Calculated properties

PBEsol predicts that LuCs3Br6 (Fm-3m) has an atomic volume of 44.0 A^3/atom.

PET-MAD-S 1.6 (machine-learned potential) predicts that HfS (P6_3mc) has a G_H of 31.19 GPa, a Hill Young's modulus E_H of 85.46 GPa, an energy relative to the P-6m2 phase of 580.7 meV atom⁻¹ and a ν_VRH of 0.370.